Calculated properties

Boltzmann equation in r2SCAN+U run on MgNiO2 (Imma) finished: average frequency-normalised phonon broadening at 300 K from r2SCAN+U Boltzmann transport calculations = 1.03 %